Calculated properties

Q: What does HSE06 give for PrBi2O4Br in P4/mmm (remark: 4f levels left out)?
A: The theoretical Eg (direct) is 2.75 eV.